First-principles data

revPBE run on rhombohedral Ag1 Sn2 (R3̄m) (remark: doubtful: the k-mesh, or the interpolation on it, may be too coarse) finished: density of states within about 0.2 eV of the Fermi level = 0.410 states/eV per atom, mean Fermi velocity = 11.26 10⁵ m/s
DFT-r2SCAN run on rhombohedral Co1 Ru1 (R3̄m), keeping the RuIr lattice finished: density of states within about 0.2 eV of the Fermi level = 0.943 states/eV per atom, mean Fermi velocity = 4.360 10⁵ m/s, spin polarisation near the Fermi level = 11.83 %, largest spin moment on one atom = 2.079 μB
PET-OMat-S+D3(BJ) (machine-learned potential) run on rhombohedral Mo1 Na2 O6 Sn1 (R3̄) finished: shear modulus (Hill average) = 58.39 GPa, Young's modulus (Hill average) = 153.8 GPa, elastic constant C11 = 255.4 GPa, elastic constant C12 = 91.11 GPa, elastic constant C13 = 86.63 GPa, elastic constant C33 = 221.8 GPa
DFT-PBE run on HfZrN2 (P-6m2) finished: energy of formation = -1.92 eV/atom
DFT-PBEsol run on monoclinic Si4 Ti3 Zr1 (Pm), -2.4% axial strain in the [100] direction finished: lattice constant a = 4.934 Å, lattice constant b = 3.674 Å, lattice constant c = 6.646 Å, density = 4.785 g/cm³, mean distance to the nearest neighbour = 2.482 Å, shortest distance from Ti to its first shell of neighbours = 2.529 Å
PET-OMat-S (machine-learned potential) run on hexagonal C2 Ge1 Pb3 (P6₃mc) finished: bulk modulus = 53 GPa
DFT (LDA) run on NaInF4 (R-3m) finished: energy of formation = -2.79 eV/atom
DFT (LDA) run on rhombohedral Bi1 La1 O6 Ti2 (R32), under biaxial strain of -0.8% in the (0001) plane finished: density of states within about 0.2 eV of the Fermi level = 0.454 states/eV per atom